MS-B86bl predicts that SnGeSSe (P2/m, No. 10) has a ΔE_f of -0.18 eV/atom.

MS-B86bl gives Rh2B3 (P63/mmc, No. 194) a ΔE_f of -0.13 eV/atom.

OFR2 gives CoNi3Cu4 (P4mm, No. 99) a V/N of 10.8 A^3/atom.

r²SCAN gives MgZrPd2 (P63/mmc) a mass per unit volume of 7.629 g/cm³, a mean distance to the closest neighbouring atom of 2.707 Å, an a of 4.391 Å, a unit-cell edge length c of 8.560 Å and a shortest interatomic distance involving Pd of 2.648 Å.

r²SCAN gives Pt2CuAl (Cmmm, No. 65) a ΔE_f of -0.71 eV/atom.

rSCAN gives TaSi5CGe5 (P3m1, No. 156) a density of states N(E) averaged over approximately E_F ± 0.4 eV of 0.369 states/eV per atom.

r²SCAN gives Al4NP2Sb (Pm) (Pm order with 46% unlike pairs) a V/N of 19.2 A^3/atom.

r²SCAN predicts that HgGaSbSe (R3m) has an elastic tensor component C44 of 21.80 GPa, a ν_H of 0.293, a longitudinal acoustic velocity (polycrystalline average) of 3.516 km/s, a polycrystalline shear wave velocity of 1.903 km/s and a Debye temperature Θ_D from the average sound velocity of 205.4 K.

rMS-RPBEl predicts that PdO2F5 (P1, No. 1) has a calculated band gap E_g of 0.00 eV.

r²SCAN predicts that Cs2AgCl (Cmcm, No. 63) (remark: without LO-TO splitting) has a highest phonon wavenumber at q = 0 (without LO–TO splitting) of 128 cm⁻¹.

HSE06+D3(BJ) predicts that C14N2H6TeSe (P1, No. 1) (remark: doubtful: the cell isn't fully relaxed) has a calculated minimum vertical band gap of 2.285 eV and a reciprocal of the direction-averaged inverse hole effective mass of 0.504 m0.

HSE06@PBE predicts that Ca2BiSbO6 (C2/m, No. 12) has a calculated minimum vertical band gap of 3.913 eV.

HSE predicts that Sr3Al2Cd4 (C2/m) (on the lattice of Sr3Al2Sn4) has a calculated band gap E_g of 0.00 eV.

HSE predicts that BaAl4O7 (C2/c, No. 15) (+3.6% strain along the [001] axis, no transverse cell relaxation) has a mean distance to the closest neighbouring atom of 1.833 Å, a shortest Al nearest-neighbour distance of 1.727 Å and a distance from Al to its farthest first-shell neighbor of 1.831 Å.

vdW-DF2 predicts that Hf2ZrNbS8 (P3m1) (-0.8% uniaxial strain along [1-100]) has a density of states N(E) averaged over approximately E_F ± 0.4 eV of 0.235 states/eV per atom.

WC gives Fe3Al2Si (P-3m1, No. 164) a density of states N(E) averaged over approximately E_F ± 0.2 eV of 1.015 states/eV per atom and a largest on-site spin moment of 0.000 Bohr magnetons.